{"formula": "BaAlBO₃F₂", "sg": "P6₃/m", "case": "at 12 GPa", "xc": "DFT-LDA", "electron effective mass m* [m₀]": 0.94}
{"formula": "LiAgC2", "sg": "P-6m2", "case": "+3% biaxial strain in the (0001) plane", "xc": "HSE06 hybrid DFT", "unit-cell parameter a [Å]": 3.944, "c-axis length [Å]": 5.329, "calculated density [g/cc]": 3.211, "nearest-neighbor distance averaged over all atoms [Å]": 1.720, "minimum distance from Ag to its nearest neighbors [Å]": 2.046, "longest center-to-vertex distance in the Ag coordination polyhedron [Å]": 2.046}
{"formula": "NbCr₂MnO₈", "sg": "Cm", "xc": "DFT (PBEsol)", "enthalpy of formation [eV/atom]": -2.07}
{"formula": "EuAgTeF", "sg": "P4/nmm", "xc": "SOGGA", "maximum local spin moment [Bohr magnetons]": 6.630}
{"formula": "BaIr2Ga5", "sg": "Immm", "xc": "DFT-LDA", "remark": "doubtful: it includes the strain energy of another functional's geometry", "enthalpy of formation [eV/atom]": -0.49}
{"formula": "Cd₆S₂SeTe₃", "sg": "Cm", "case": "-2% biaxial strain in the (001) plane", "xc": "evGW0@r2SCAN", "theoretical bandgap energy [eV]": 1.23}
{"formula": "Ba5SnS6", "sg": "C2/m", "case": "+1.5% biaxial strain in the (100) plane", "xc": "DFT (PBEsol)", "theoretical E_g (direct) [eV]": 1.973}
{"formula": "CrPd₃", "sg": "I4/mmm", "case": "at 10 GPa", "xc": "TM", "electronic density of states near the Fermi level (within about 0.2 eV) [states/eV per atom]": 1.094, "spin polarization near E_F [%]": 45.81, "maximum local spin moment [Bohr magnetons]": 2.689}
{"formula": "Ag₂PdO₂", "sg": "Immm", "case": "-2% biaxial strain in the (010) plane", "xc": "PET-MAD-S 1.6 (machine-learned potential)", "strain energy per atom [meV atom⁻¹]": 5.116, "average in-plane stress (tensile positive) [GPa]": -3.202}
{"formula": "UIrSi", "sg": "Pnma", "case": "+1.5% biaxial strain in the (001) plane", "xc": "DFT-LDA", "magnetic moment [μB per atom]": 0.33}
{"formula": "C₂H₉N₁₁O₈", "sg": "C2/c", "case": "at 2 GPa", "xc": "vdW-DF3-opt2", "electron effective mass m* [m₀]": 5.23}
{"formula": "ScTaC2", "sg": "Pmmn", "case": "-1% uniaxial strain along [100]", "xc": "r2SCAN meta-GGA", "longest center-to-vertex distance in the Sc coordination polyhedron [Å]": 2.352, "average Poisson strain [%]": 0.196}
{"formula": "Ca₈BiPTe₄Br₂", "sg": "C222", "xc": "vdW-DF-cx", "theoretical bandgap energy [eV]": 0.85}
{"formula": "RbIBr", "sg": "Cm", "xc": "DFT (PBEsol)", "volume per atom [Å^3/atom]": 44.6}
{"formula": "Ga₄NPAs₂", "sg": "P4̄m2", "xc": "BEEF-vdW", "bulk elastic modulus [GPa]": 75}
{"formula": "FePt₃Ni₂", "sg": "P1", "case": "Cm order", "xc": "HSE06 hybrid DFT", "electronic density of states near the Fermi level (within about 0.4 eV) [states/eV per atom]": 0.337, "spin polarization near E_F [%]": -27.08, "maximum local spin moment [Bohr magnetons]": 3.534}
{"formula": "TaCoRh₆", "sg": "P4/mmm", "xc": "DFT-LDA", "magnetic moment [μB per atom]": 0.33}
{"formula": "NiAuAg₃In", "sg": "P6̄m2", "xc": "r2SCAN meta-GGA", "volume per atom [Å^3/atom]": 17.0}
{"formula": "Cu2GaTiS4", "sg": "I-4", "xc": "r2SCAN meta-GGA", "volume per atom [Å^3/atom]": 19.1}
{"formula": "PrCuO₃", "sg": "R3̄c", "case": "+2.25% shear strain between [11-20] and [0001]", "xc": "HSE06 hybrid DFT", "remark": "doubtful", "maximum local spin moment [Bohr magnetons]": 1.873}
{"formula": "C₁₆H₂₈CuN₂O₂", "sg": "C2/c", "case": "-1.5% biaxial strain in the (100) plane", "xc": "Hartree-Fock", "magnetic moment [μB per atom]": 0.02}
{"formula": "TaRuCo₂", "sg": "I4/mmm", "case": "+1.6% biaxial strain in the (001) plane, other dimensions held", "xc": "r2SCAN meta-GGA", "electronic density of states near the Fermi level (within about 0.2 eV) [states/eV per atom]": 0.762, "average v_F [10⁵ m/s]": 3.130, "strain energy per atom [meV atom⁻¹]": 12.31, "average in-plane stress (tensile positive) [GPa]": 9.575}
{"formula": "Ca2MgSi2Se7", "sg": "P-421m", "xc": "HSE06 hybrid DFT", "theoretical E_g (direct) [eV]": 3.324, "median photon energy hν for optical transitions [eV]": 6.763}
{"formula": "CuC₂N₃", "sg": "Cmcm", "case": "+2% uniaxial strain along [001], other dimensions held", "xc": "HSE06+D3", "remark": "doubtful", "hole effective mass (harmonic mean over directions) [m₀]": 1.048}
{"formula": "ZnPb3O4", "sg": "Amm2", "xc": "DD-r2SCANH", "strong-absorption onset (α = 10 μm⁻¹) [eV]": 2.755, "reflectivity R(λ = 589 nm) [%]": 19.98, "real part of the complex refractive index at 589 nm": 2.616, "imaginary part of the refractive index at 589 nm": 0.031, "real part of the complex refractive index at 193 nm": 2.042, "imaginary part of the refractive index at 193 nm": 1.235}
{"formula": "Nb₂Cr₃", "sg": "I4/mmm", "xc": "SevenNet-0 (machine-learned potential)", "remark": "without LO-TO splitting", "highest-frequency Γ mode without LO–TO splitting [cm⁻¹]": 222}
{"formula": "Ba4Cu2Au", "sg": "P1", "case": "P1 order", "xc": "DFT (PBEsol)", "enthalpy of formation [eV/atom]": -0.13}
{"formula": "PdNiSb₄", "sg": "P4/mmm", "xc": "vdW-DF2", "electronic density of states near the Fermi level (within about 0.2 eV) [states/eV per atom]": 0.336}
{"formula": "VW₅Sn₂", "sg": "P4̄m2", "xc": "r2SCAN meta-GGA", "enthalpy of formation [eV/atom]": 0.26}
{"formula": "AgPtCuAl₅", "sg": "P4mm", "xc": "PET-OMat-S (machine-learned potential)", "enthalpy of formation [eV/atom]": -0.27}
{"formula": "W₂Hf₃C₅", "sg": "R3̄m", "case": "on the lattice of W2Ti3C5", "xc": "r2SCAN meta-GGA", "theoretical bandgap energy [eV]": 0.00}
{"formula": "Ir2Ni", "sg": "Cmcm", "xc": "MACE-MPA-0 (machine-learned potential)", "energy relative to the ordered I4/mmm structure [meV atom⁻¹]": -11.41}